| crystal | system | theory | remark | result |
|---|---|---|---|---|
| tetragonal (P42/nmc) HfO2 with Sc on 9.38% of the cation sites and P on 9.38% of the cation sites | stress-free, one quasi-random Hf26Sc3P3O64 cell | HSE06 on r2SCAN+rVV10 geometries | not checked against measurements; the tetragonal cell is distorted, and is tetragonal only on average | highest filled level relative to the polar Pca21 phase's (aligned at the anions) -0.46 eV; lowest empty level relative to the polar Pca21 phase's (aligned at the anions) 0.03 eV |
| Ir(111) carrying 0.25 ML fcc-site O in a (2×2) overlayer, with 15.7 F atoms per nm² adsorbed | reaction 1/2 F2(g) → F(surface), surface area of 1.02 nm² per cell | RPBE//r2SCAN+rVV10 | r2SCAN+rVV10 missed its lab check; a rebuilt layer, which a real surface needn't reach | mean reaction energy (from zero up to this coverage) -1.75 eV; mean reaction energy (from 11.8 per nm² up to this coverage) -1.52 eV |
| clean Si(001)-2×1 | band of the scissor of GeH2 bonded to two Ge (mixed with the scissor of GeH2 bonded to Ge; one mode per cell) at the reacting site after the step Ge2H6(g) → Ge2H5* + H* (at the two atoms of one dimer (bare Si and bare Ge)), 2.4 nm² cell | rev-vdW-DF2 | the product may have lower forms | harmonic wavenumber 817 cm-1 |
| a-In–Ga–Zn–O with cation ratio In:Ga:Zn = 1:2:1 | Zn atom (bonded to 3 O and 1 H; to 4 O without the defect; 1.73 Å from the defect) at an O vacancy holding one H (charge -1; as H on metal; the missing O was bonded to 1 In and 2 Zn; nearest metals Zn at 1.7 Å, Zn at 1.9 Å, In at 2.3 Å, Ga at 3.3 Å and Ga at 3.7 Å) | LAK on r2SCAN geometries | such values missed their lab check; a learned potential made the glass; metals trap two of the electrons, and in HSE06 such forms are almost never as stable as charge +1 | quadrupole coupling C_Q of ⁶⁷Zn 18.0 MHz |